Computed values

Crystal & Space group & Functional & Result \\
\hline
Cd2MnTe3 & #156 & HSE06 & calculated direct band gap 2.01 eV; calculated band gap with SOC 1.82 eV \\
InV3O8 & #1 & r2SCAN+U & calculated direct band gap 1.10 eV \\